Calculated properties

Task: estimate the the mean of r2SCAN and BEEF-vdW result for the oxygen adlayer formed by exposing Pd(111) to 10 langmuirs of O2 at 450 K.
Answer: adsorption energy of the last O atoms -1.41 eV and mean O adsorption energy -1.42 eV

Task: estimate the the mean of r2SCAN and BEEF-vdW result for surface oxygen on a monolayer Pt film on Ir(111) after 1000 × 10⁻⁶ Torr·s of O2 at 450 K.
Answer: adsorption energy of the last O atoms -0.64 eV and mean O adsorption energy -0.57 eV